First-principles data

crystal, symmetry, system, functional, remark, result
LaCu₂AlO₄, "C2/m, #12", -, SevenNet-l3i5+D3(BJ) (machine-learned potential), -, softest optical mode frequency at q = 0 (negative if unstable) 96.68 cm^-1
h-BN, P63/mmc, "+1.5% biaxial strain in the (0001) plane, other dimensions held", GFN1-xTB (tight binding), -, softest optical mode frequency at q = 0 (negative if unstable) 18.25 cm^-1
NbP, "P6̄m2, #187", -, PBE, -, softest optical mode frequency at q = 0 (negative if unstable) 328.2 cm^-1
Hf₃Si₃N₈, "C2, #5", -, PET-OMat-S (machine-learned potential), -, softest optical mode frequency at q = 0 (negative if unstable) 51.07 cm^-1
gamma-CuBr, -, +1% uniaxial strain along [111], PBEsol, -, softest optical mode frequency at q = 0 (negative if unstable) 145.4 cm^-1
AuZr₂, "I4/mmm, #139", -, r2SCAN, -, softest optical mode frequency at q = 0 (negative if unstable) 87.39 cm^-1
TiAg, "P4/nmm, #129", on the lattice of TiCu, SevenNet-l3i5 (machine-learned potential), -, softest optical mode frequency at q = 0 (negative if unstable) 145.1 cm^-1
Ti₂PbSnO₆, "R3̄, #148", -, SevenNet-l3i5 (machine-learned potential), -, softest optical mode frequency at q = 0 (negative if unstable) -48.98 cm^-1
TaVMoC2, R3m, -, PET-OMat-S (machine-learned potential), -, softest optical mode frequency at q = 0 (negative if unstable) 100.3 cm^-1
CdZn5STe5, P3m1, -, PBEsol, -, softest optical mode frequency at q = 0 (negative if unstable) 23.39 cm^-1
ordered Cs₀.₅Na₀.₅F, "P4/mmm, #123", -, PBE, -, softest optical mode frequency at q = 0 (negative if unstable) -163.5 cm^-1; ⟨ε∞⟩ 2.123
V₂MoRu, "Fm3̄m, #225", at 6 GPa, PBEsol, -, softest optical mode frequency at q = 0 (negative if unstable) 213.0 cm^-1
AgInTe2, P-4m2, at 0.5 GPa, PBE, -, softest optical mode frequency at q = 0 (negative if unstable) 30.99 cm^-1
PbGe₉, "Imm2, #44", -, SevenNet-l3i5 (machine-learned potential), -, softest optical mode frequency at q = 0 (negative if unstable) 37.34 cm^-1
1T-SnSe2, P-3m1, -3% uniaxial strain along [1-100], PBE+D3(BJ), -, softest optical mode frequency at q = 0 (negative if unstable) 121.2 cm^-1
TaZrSi2, R-3m, -, MACE-MPA-0 (machine-learned potential), -, softest optical mode frequency at q = 0 (negative if unstable) 133.8 cm^-1
ordered Cd₀.₅Hg₀.₅Te, "P3m1, #156", -, LDA, -, softest optical mode frequency at q = 0 (negative if unstable) 22.81 cm^-1
B₂NP, "R3m, #160", -, PET-OMAD-S (machine-learned potential), -, softest optical mode frequency at q = 0 (negative if unstable) 289.4 cm^-1
W₂MoSi₆, "C222, #21", -, PBEsol, -, softest optical mode frequency at q = 0 (negative if unstable) 156.1 cm^-1
LaNi2Ge2, I4/mmm, +1% uniaxial strain along [001], PBEsol, -, softest optical mode frequency at q = 0 (negative if unstable) 32.29 cm^-1
AlB5N3P3, Amm2, -, GFN1-xTB (tight binding), doubtful: it relaxed to a cell whose proportions differ from the given one's by over 8%, softest optical mode frequency at q = 0 (negative if unstable) -264.1 cm^-1
PtFeNi₆, "Cmmm, #65", -, SevenNet-0 (machine-learned potential), -, softest optical mode frequency at q = 0 (negative if unstable) 93.41 cm^-1
BaMgSeTe, "R3m, #160", -, PBE, -, softest optical mode frequency at q = 0 (negative if unstable) 69.75 cm^-1
PbBi₂TiO₆, "R3, #146", -1% biaxial strain in the (0001) plane, PBEsol, -, softest optical mode frequency at q = 0 (negative if unstable) 75.02 cm^-1; ⟨ε∞⟩ 7.622; mean long-wavelength refractive index 2.761; linear birefringence (e-ray index minus o-ray index) -0.203